Simulation summary

Calculations on BiO4Sc [P2/c, #13] (reaction: release_O2) with the RPA on a reaction (on r2SCAN's orbitals, with some energies from r2SCAN) (remark: from its rivals and with the correction of another form of a product) yield a RPA O2 release energy of 0.04 eV per molecule.